Compound & Space group & Case & Theory & Remark & Calculated energy gap E_g with the separation across the cleavage plane rigidly increased by 2.2 Å [eV] \\
\hline
elemental silicon & Fd-3m & cleavage along a (100) plane doped with Ge at Si sites, 1.69 Ge per nm² or 1 per 4 primitive cells of the plane, neutral cell, cut between atomic planes 1.36 Å apart & r²SCAN & on a k-mesh that may miss the band edges & 0.00 \\